Ba3O3S4Ti2 (space group P63, #173) | HSE06 | calculated min. direct gap: 2.096 eV
CuAuAl2S4 (space group I-4), at 2 GPa | PBE0 | calculated min. direct gap: 3.338 eV
BiIn2LaO6 (space group Pmn21, #31), (010) plane strained biaxially by -0.5% | HSE06 | calculated min. direct gap: 4.092 eV | median optical transition energy: 7.937 eV
CdS2Se3Zn4 (space group R3m, #160) | mBJ | calculated min. direct gap: 2.704 eV